Calculated properties

| formula | symmetry | case | method | remark | theoretical band gap [eV] |
|---|---|---|---|---|---|
| NaAgF6 | R-3 | +1% uniaxial strain along [1-100] | evGW@r²SCAN | - | 6.8 |
| silver(I) hexafluoroantimonate | R$\bar{3}$, rhombohedral | at 6 GPa | PBEsol+D3(BJ) | - | 0.8 |
| hafnium copper silicide (HfCuSi$_2$) | P4/nmm, tetragonal | +2.4% biaxial strain in the (001) plane, other dimensions held | HSE06 | - | 0.0 |
| Ti$_4$AlC$_2$S | P$\bar{6}$m2, hexagonal | - | HSE12s | - | 0.0 |
| Fe2Al3Ga | C2 | +0.5% biaxial strain in the (001) plane | MN15 | - | 2.0 |
| W-Mo-Ru compound WMoRu | P4/nmm, tetragonal | on the lattice of NbMoRu | rev-vdW-DF2 | - | 0.0 |
| potassium lithium selenide (KLiSe) | P$\bar{6}$m2, hexagonal | - | optPBE-vdW | - | 2.2 |
| hafnium titanium oxide (HfTi$_3$O$_8$) | P2/m, monoclinic | - | DD-PBE0 | - | 3.4 |
| indium aluminum gallium selenide (In$_2$AlGaSe$_4$) | P1, triclinic | - | HSE06 | - | 1.0 |
| B4P2NSb | P-4m2 | - | HSE06 | doubtful | 0.3 |
| SnSTe | P6$_3$mc, hexagonal | -1% uniaxial strain along [1-100] | HSE03+SOC | - | 0.0 |
| Al$_7$As$_5$Sb$_2$ | R3m, rhombohedral | at 1.5 GPa | HISS | - | 1.3 |
| V-Pd-Pt compound VPd$_2$Pt | P4/mmm, tetragonal | -2.4% biaxial strain in the (100) plane, other dimensions held | HISS | - | 0.0 |
| Ru-Ga-Al compound Ru$_2$GaAl | Fm$\bar{3}$m, cubic | - | HSE06 | - | 0.0 |
| Re$_4$S$_5$Se$_3$ | P3m1, trigonal | - | r²SCAN+D3(BJ) | - | 0.0 |
| Si$_3$C | P$\bar{3}$m1, trigonal | +1% uniaxial strain along [11-20] | HSE12s | - | 0.0 |